First-principles data

Calculations on Pd substituting for Pt (site 1 of 3) in Zr3Pt4 (R-3) (1 in 16) with TM yield a density of states within about 0.4 eV of the Fermi level of 0.656 states/eV per atom.

With mBEEF, we obtain for neutral antisite Zn on the Ag sublattice (14-fold site) in Rh-Ag-Zn compound RhAg3Zn4 (P4/mmm, no. 123) (supercell of 32 atoms) a density of states within about 0.4 eV of the Fermi level of 0.249 states/eV per atom.

With r2SCAN+SOC, we obtain for a Ru-for-As substitution in Cu3AsS4 (P-43m, no. 215) (on 1 of 4 sublattice sites) a density of states within about 0.4 eV of the Fermi level of 0.381 states/eV per atom.

With r2SCAN-L, we obtain for strontium manganese phosphide (SrMnP) (P4/nmm, no. 129) a density of states within about 0.4 eV of the Fermi level of 0.575 states/eV per atom, a spin polarisation near the Fermi level of -24.92 % and a largest spin moment on one atom of 1.939 μB.

Calculations on a W-for-Mo substitution (site 1 of 2) in Mo-Ir-Co compound Mo2Ir3Co3 (P-6m2, no. 187) (on 1 of 6 sublattice sites) with DFT (PBEsol) yield a density of states within about 0.4 eV of the Fermi level of 0.792 states/eV per atom, a spin polarisation near the Fermi level of 3.76 %, a net spin moment of the cell of 4.527 μB and a largest spin moment on one atom of 0.582 μB.

With DFT (PBEsol), we obtain for a Ca-for-Eu substitution in Bi2EuO4Br (P4/mmm, no. 123) (on 1 of 4 sublattice sites) a density of states within about 0.4 eV of the Fermi level of 0.508 states/eV per atom, a spin polarisation near the Fermi level of 90.80 %, a net spin moment of the cell of 17 μB and a largest spin moment on one atom of 5.970 μB.

Calculations on the V-W-Sn compound VWSn (I4/mmm, no. 139) with r2SCAN+D3(BJ)-ATM yield a density of states within about 0.4 eV of the Fermi level of 0.764 states/eV per atom.

With rev-vdW-DF2, we obtain for the Y-Pd-Ga-Sn compound Y2Pd4GaSn3 (C222, no. 21) a density of states within about 0.4 eV of the Fermi level of 0.523 states/eV per atom.